First-principles data

The (110) surface of CaCuO2 (space group Cmmm) (8.1 Å film) was studied in r²SCAN+D3(BJ)-ATM, where its density of states within about 0.2 eV of the Fermi energy equals 0.879 states/eV per atom.

Within HSE12s, the point defect Hg_{Au} (10-fold site) in Au₆Pd (space group P4/mmm, tetragonal) (substitution level 1/24) is found to have a density of states within about 0.4 eV of the Fermi energy of 0.223 states/eV per atom.

Within r2SCAN meta-GGA, the neutral point defect V_{Fr} in FrSbO₃ (space group P1̄, triclinic) (30-atom supercell, referenced to the pure elements) (remark: doubtful: the cell isn't fully relaxed) is found to have a defect formation energy of 4.7 eV.

Within r2SCAN meta-GGA, a (112̄0) slab of Zr₂S₃ (space group R3̄, rhombohedral) (slab thickness = 12.3 Å) is found to have an electron work function of 4.5 eV.

Within HSE12s, a (112̄0) slab of NbRbCl₆ (space group R3̄m, rhombohedral) (slab thickness = 9.6 Å) is found to have a valence band maximum below the vacuum level of 8.5 eV.

Within DFT (PBEsol), Bi substituting for Te in AgHg2InTe4 (space group I-42m) (1 in 16) is found to have a theoretical energy gap between occupied and unoccupied states of 0.000 eV.

Bi substituting for Cd (site 2 of 2) in Cd3HgTe4 (space group I-42m) (1 in 15) was studied in DFT-LDA, where its theoretical largest Eg near the Fermi energy equals 0.515 eV and its theoretical energy gap between occupied and unoccupied states equals 0.000 eV. In experiments on Cd0.75Hg0.25Te (alloy, F-43m), the optical gap is 1.15 eV (film, electrodeposited as x = 0.72, annealed at 300 C with Hg loss, optical absorption).

The neutral point defect Nᵢ in In₂Pd (space group I4/mcm, tetragonal) (24-site supercell, μ_In at the In-rich limit) was studied in DFT (PBEsol), where its defect formation energy equals 1.4 eV.